When Al on Si's site next to Al on Si's site in α-quartz SiO2 in P3221 (in its lowest form at each charge) is calculated with HSEsol (remark: not checked against measurements), the V_rel (q = +1, EF = VBM) is 18.9 Å^3 and the trace of the relaxation volume tensor for q = +1, EF at the CBM is 35.5 Å^3.